Crystal	Space group	System	Theory	Remark	Calculated energy band gap [eV]
Cs3RbPd2Se4	Cm, no. 8	-	DFT-HSE06	-	1.84
BaRh2In5(010) surface	Immm, no. 71	11.7 Å film	DFT-HSE06	-	0.00
MoWCrPdN	Pmmm, no. 47	-	DFT-HSE06	-	0.00
Sb4As2S3Se6	P-1, no. 2	-	HSE06+D3(BJ)	-	0.54
Sc3Se2S2(110) surface	C2/m, no. 12	7.0 Å film	WC	-	0.00
TiMoAl4	Imma, no. 74	-	DFT-PBEsol	-	0.00
MnPt3(0001) surface	P63/mmc, no. 194	9.0 Å film	HSEsol	-	0.00
Pd6Ag2B	Fm-3m	(111) surface, 18.5 Å film	DFT-HSE06	-	0.00
Al2SeSTe	Cc, no. 9	-	HSE12	-	3.71
CaMgCu	Pbcm, no. 57	-	DFT-HSE06	-	0.00
Ba2PbF6	Immm	(100) surface, 6.4 Å film	HISS	-	6.59
RuIr2Co	-	(100) thin film, about 8 Å thick ({110} on the underlying tetragonal axes), with Ni for the outermost Ru	DFT-HSE06	-	0.00
TiCrIrZn(110) surface	F-43m, no. 216	4.3 Å film	vdW-DF-cx+SOC	-	0.00
Ti2Rh4Ni2B	I4/mmm, no. 139	-	DFT-PBEsol	-	0.00
Ga2GeS(110) surface	I-42d, no. 122	4.0 Å film	DFT-HSE06	-	2.08
Cr2Rh2C(10-11) surface	R-3m, no. 166	9.3 Å film	DFT-r2SCAN	doubtful	0.00
BaCdSbBr	C2/m, no. 12	-	DFT-PBEsol	doubtful: the gap is so narrow that the bands may be crossed or inverted	0.07
SrBi2HfO6	R3, no. 146	-	r2SCANh	-	4.13
ordered Sc0.6Ga0.4N(001) surface	Immm, no. 71	7.7 Å film	DFT-HSE06	-	0.91
TiVFeCo	F-43m	-	DFT (LDA)	-	0.00
MgCd3SSe3	P1	-	HSE12	-	2.35
Ag4Si	P-421c, no. 114	-	DFT-HSE06	-	0.00
Mg2NiAg(110) surface	P4/mmm, no. 123	10.8 Å film	DFT-HSE06	-	0.00
CrAs2	Cmc21	(010) surface, 11.3 Å film	DFT-PBEsol	-	0.00